Calculated properties

Within r2SCAN-D4//ωB97X-D3(BJ), gaseous WSCl4 (name: tetrachlorosulfidotungsten) (remark: not checked against measurements; an electronic state is unsure) is found to have a vertical IE of 10.22 eV. gaseous TiCpCl (name: chloro(cyclopentadienyl)titanium) was studied in CCSD(T)//ωB97X-D3(BJ) (remark: not checked against measurements), where its vertical IE equals 6.89 eV, its AIE equals 6.77 eV and its electron affinity (vertical) equals 0.49 eV. gaseous SiCl2(py) (name: dichloro(pyridine)silicon) was studied in PBE0-D3(BJ)//ωB97X-D3(BJ) (remark: not checked against measurements), where its vertical IE equals 7.89 eV, its AIE equals 7.01 eV, its electron affinity (vertical) equals 0.82 eV, its adiabatic electron affinity (AEA) equals 1.31 eV and its vertical detachment energy of the anion equals 1.65 eV. Within ωB97M-V//ωB97X-D3(BJ), gaseous FeCp(SiH3)(CO)2 (name: dicarbonyl(cyclopentadienyl)(silyl)iron) (remark: not checked against measurements) is found to have a vertical IE of 7.97 eV, an adiabatic electron affinity (AEA) of 0.50 eV and a vertical detachment energy of the anion of 1.01 eV. gaseous MoO2HCl (name: chlorohydridodioxomolybdenum) was studied in r2SCAN-D4//ωB97X-D3(BJ) (remark: not checked against measurements), where its vertical IE equals 11.74 eV, its AIE (cation rearranges) equals 8.89 eV, its electron affinity (vertical) equals 1.70 eV, its adiabatic electron affinity (AEA) equals 2.32 eV and its vertical detachment energy of the anion equals 2.66 eV. gaseous InMe(tBu) (name: (tert-butyl)(methyl)indium) was studied in CCSD(T)//ωB97X-D3(BJ) (remark: not checked against measurements), where its vertical IE equals 6.51 eV, its AIE equals 5.68 eV, its electron affinity (vertical) equals 1.06 eV, its adiabatic electron affinity (AEA) equals 1.44 eV and its vertical detachment energy of the anion equals 1.62 eV. gaseous Ir(EtCp) (name: (ethylcyclopentadienyl)iridium) was studied in PBE0-D3(BJ)//ωB97X-D3(BJ) (remark: not checked against measurements), where its vertical IE equals 6.37 eV, its AIE equals 6.23 eV, its electron affinity (vertical) equals 0.97 eV, its adiabatic electron affinity (AEA) equals 1.07 eV and its vertical detachment energy of the anion equals 1.19 eV. Within B2GP-PLYP-D3(BJ)//ωB97X-D3(BJ), gaseous Ir(C5Me5)(C2H4) (name: (ethylene)(pentamethylcyclopentadienyl)iridium) (remark: not checked against measurements) is found to have a vertical IE of 6.53 eV, an AIE of 6.10 eV, an electron affinity (vertical) of 0.30 eV, an adiabatic electron affinity (AEA) of 0.57 eV and a vertical detachment energy of the anion of 0.75 eV. Within B2GP-PLYP-D3(BJ)//ωB97X-D3(BJ), gaseous SnMe3(O2CH) (name: (formato)trimethyltin) (remark: not checked against measurements) is found to have a vertical IE of 9.85 eV, an AIE of 8.56 eV, an AEA (anion rearranges) of 0.03 eV and a vertical detachment energy of the rearranged anion of 1.95 eV. gaseous RuI(CO)4 (name: tetracarbonyliodoruthenium) was studied in ωB97M-V//ωB97X-D3(BJ) (remark: not checked against measurements), where its vertical IE equals 7.69 eV, its AIE equals 7.45 eV and its adiabatic electron affinity (AEA) equals 2.68 eV. Within ωB97M-V//ωB97X-D3(BJ), gaseous Zn(SH)2 (name: bis(sulfanyl)zinc) (remark: not checked against measurements) is found to have a vertical IE of 9.85 eV, an AIE of 9.66 eV, an adiabatic electron affinity (AEA) of 0.65 eV and a vertical detachment energy of the anion of 1.75 eV. gaseous MoS3 (name: molybdenum trisulfide) was studied in PBE0-D3(BJ)//ωB97X-D3(BJ) (remark: not checked against measurements), where its vertical IE equals 8.81 eV, its electron affinity (vertical) equals 3.18 eV, its adiabatic electron affinity (AEA) equals 3.56 eV and its vertical detachment energy of the anion equals 4.07 eV. Within PBE0-D3(BJ)//ωB97X-D3(BJ), gaseous N2F4 (name: tetrafluorohydrazine) is found to have a vertical IE of 12.50 eV and an AIE of 11.12 eV. Within ωB97M-V//ωB97X-D3(BJ), gaseous AlMe(NMe2)2 (name: bis(dimethylamido)(methyl)aluminium) is found to have a vertical IE of 7.88 eV. gaseous MnS (name: manganese monosulfide) was studied in CCSD(T)//ωB97X-D3(BJ) (remark: not checked against measurements), where its vertical IE equals 8.16 eV, its AIE equals 8.08 eV and its electron affinity (vertical) equals 1.75 eV. Within PBE0-D3(BJ)//ωB97X-D3(BJ), gaseous RhH(chd) (name: (1,3-cyclohexadiene)hydridorhodium) (remark: not checked against measurements) is found to have a vertical IE of 7.30 eV, an AIE (cation rearranges) of 6.41 eV, an electron affinity (vertical) of 0.39 eV, an adiabatic electron affinity (AEA) of 0.76 eV and a vertical detachment energy of the anion of 0.98 eV. gaseous FeOBr (name: bromooxoiron) was studied in r2SCAN-D4//ωB97X-D3(BJ) (remark: not checked against measurements), where its vertical IE equals 10.29 eV, its electron affinity (vertical) equals 2.46 eV, its adiabatic electron affinity (AEA) equals 2.51 eV and its vertical detachment energy of the anion equals 2.62 eV. Within B2GP-PLYP-D3(BJ)//ωB97X-D3(BJ), gaseous SeMe(iPr) (name: isopropyl(methyl)selenium) is found to have a vertical IE of 8.07 eV. Within B2GP-PLYP-D3(BJ)//ωB97X-D3(BJ), gaseous RhCp(CO)(NCMe) (name: (acetonitrile)(carbonyl)(cyclopentadienyl)rhodium) (remark: not checked against measurements) is found to have a vertical IE of 6.41 eV, an AIE of 6.23 eV, an AEA (anion rearranges) of 0.56 eV and a vertical detachment energy of the rearranged anion of 1.89 eV. Within PBE0-D3(BJ)//ωB97X-D3(BJ), gaseous Ir(EtCp)(CO)2 (name: dicarbonyl(ethylcyclopentadienyl)iridium) (remark: not checked against measurements) is found to have a vertical IE of 7.43 eV, an AIE of 7.21 eV, an adiabatic electron affinity (AEA) of 0.20 eV and a vertical detachment energy of the anion of 1.14 eV. Within r2SCAN-D4//ωB97X-D3(BJ), gaseous Ru(CO)4(NH3) (name: amminetetracarbonylruthenium) (remark: not checked against measurements) is found to have a vertical IE of 7.88 eV, an AIE of 7.00 eV, an electron affinity (vertical) of 0.68 eV, an AEA (anion consists of loosely bound fragments) of 1.37 eV and a VDE of the anionic complex of weakly interacting fragments of 2.74 eV. Within PBE0-D3(BJ)//ωB97X-D3(BJ), gaseous Si(tBu)F2 (name: (tert-butyl)difluorosilicon) (remark: not checked against measurements) is found to have a vertical IE of 8.38 eV, an AIE of 7.35 eV, an electron affinity (vertical) of 0.92 eV and a vertical detachment energy of the anion of 2.11 eV. Within PBE0-D3(BJ)//ωB97X-D3(BJ), gaseous ScH2(OH) (name: dihydrido(hydroxo)scandium) (remark: not checked against measurements) is found to have a vertical IE of 9.36 eV, an AIE (cation rearranges) of 7.05 eV, an electron affinity (vertical) of 0.44 eV, an adiabatic electron affinity (AEA) of 0.68 eV and a vertical detachment energy of the anion of 0.91 eV. Within r2SCAN-D4//ωB97X-D3(BJ), gaseous IrF4 (name: iridium tetrafluoride) (remark: not checked against measurements) is found to have a vertical IE of 12.05 eV, an electron affinity (vertical) of 3.47 eV, an adiabatic electron affinity (AEA) of 3.83 eV and a vertical detachment energy of the anion of 4.08 eV. Within r2SCAN-D4//ωB97X-D3(BJ), gaseous Ni(CO)(PF3) (name: carbonyl(trifluorophosphine)nickel) (remark: not checked against measurements; the double hybrid and the other functionals disagree) is found to have a vertical IE of 8.45 eV, an AIE of 8.07 eV, an electron affinity (vertical) of 0.71 eV, an adiabatic electron affinity (AEA) of 0.94 eV and a vertical detachment energy of the anion of 1.24 eV. gaseous Sr(allyl) (name: (allyl)strontium) was studied in PBE0-D3(BJ)//ωB97X-D3(BJ) (remark: not checked against measurements), where its vertical IE equals 5.03 eV, its AIE equals 4.97 eV, its electron affinity (vertical) equals 0.70 eV, its adiabatic electron affinity (AEA) equals 0.78 eV and its vertical detachment energy of the anion equals 0.81 eV. gaseous BH2(iPr) (name: isopropylborane) was studied in CCSD(T)//ωB97X-D3(BJ), where its vertical IE equals 10.89 eV and its AIE equals 9.62 eV. gaseous NH2F (name: fluoroamine) was studied in r2SCAN-D4//ωB97X-D3(BJ) (remark: this method's mean absolute error is over its lab check's limit), where its vertical IE equals 11.23 eV. gaseous PbI2 (name: lead diiodide) was studied in B2GP-PLYP-D3(BJ)//ωB97X-D3(BJ) (remark: not checked against measurements), where its vertical IE equals 8.84 eV, its AIE (cation rearranges) equals 8.53 eV and its adiabatic electron affinity (AEA) equals 1.91 eV. Within PBE0-D3(BJ)//ωB97X-D3(BJ), gaseous Ti(vinyl)(OMe)3 (name: trimethoxo(vinyl)titanium) (remark: not checked against measurements) is found to have a vertical IE of 9.03 eV, an AIE of 7.95 eV, an adiabatic electron affinity (AEA) of 0.53 eV and a vertical detachment energy of the anion of 1.26 eV. gaseous CHI (name: iodomethylene) was studied in r2SCAN-D4//ωB97X-D3(BJ) (remark: this method's mean absolute error is over its lab check's limit; a ground state's spin is unsure), where its vertical IE equals 8.83 eV. gaseous NbCl4 (name: niobium tetrachloride) was studied in r2SCAN-D4//ωB97X-D3(BJ) (remark: not checked against measurements), where its vertical IE equals 7.75 eV, its AIE equals 7.59 eV, its electron affinity (vertical) equals 2.00 eV, its adiabatic electron affinity (AEA) equals 2.42 eV and its vertical detachment energy of the anion equals 2.74 eV.